Simulation summary

crystal; space group; theory; result
InKP₂S₇; C2; GW (G0W0@r2SCAN); "calculated smallest direct gap 3.84 eV; quasiparticle renormalization factor Z at the VBM 0.76; quasiparticle residue at the bottom of the conduction band 0.79; calculated Eg (with SOC) 3.82 eV; calculated min. direct gap (incl. SOC) 3.84 eV"
LaNa₂Te₄Y; P2/m; r2SCAN+rVV10; "calculated smallest direct gap 1.64 eV; calculated Eg (with SOC) 1.36 eV"
CaCd2O3; P-3m1; r2SCAN meta-GGA; calculated smallest direct gap 1.49 eV
AlBiO₆Os; P312; HSE06 hybrid DFT; calculated smallest direct gap 0.91 eV